SnZrO₄ in I4̄m2, #119, +2.4% biaxial strain in the (001) plane, other dimensions held by rigid-ion Morse (force field) (remark: without LO-TO splitting) -> top optical phonon 774 cm⁻¹